First-principles data

Crystal & Symmetry & Case & Functional & Remark & Electron effective mass [m_e] \\
\hline
C$_4$H$_6$N$_4$O$_3$Te$_2$ & P$\bar{1}$ & - & HSE06+D3(BJ) & doubtful & 3.03 \\
Mg$_2$Zn$_5$STe$_6$ & Cm & - & DFT-r2SCAN & - & 0.18 \\
Li2HgSnSSe3 & Cm & - & LMBJ & - & 0.24 \\
BaSrZrS$_4$ & I4mm & - & TASK & doubtful & 0.30 \\
C$_6$H$_4$ClNO$_2$ & P1 & under 2 GPa & GLLB-SC & - & 3.34 \\
2H-barium nickelate & - & -1% isotropic strain within the (0001) plane & DFT-HSE06 & doubtful & 1.29 \\
CdPtF$_6$ & P$\bar{3}$1c & keeping the ZnPtF$_6$ lattice & DFT-PBEsol & - & 1.94 \\
AlSiTe$_3$ & C2/m & - & rev-vdW-DF2 & - & 0.41 \\
Ag$_2$CdGeS$_3$Se & Cm & - & PBEsol+D3(BJ) & - & 0.07 \\
Al$_2$Ti$_2$O$_7$ & C2/c & under 3 GPa & DFT-r2SCAN & - & 2.45 \\
Bi$_2$SbGaS$_6$ & R3m & under 3 GPa & HSE06+D3(BJ) & - & 0.23 \\
chalcopyrite CdSiAs2 & I-42d & -2% uniaxial strain along [001] & DFT-PBEsol & - & 0.05 \\